Computed values

Q: What does PBEsol give for In<sub>4</sub>Ga<sub>2</sub>PAs<sub>5</sub> (Cm)?
A: The a-axis length is 18.29 Å, the lattice constant b is 4.177 Å, the c is 8.335 Å, the density is 5.380 g/cm^3, the mean nearest-neighbour (NN) spacing is 2.525 Å and the conventional unit-cell parameter β is 103.2 degrees.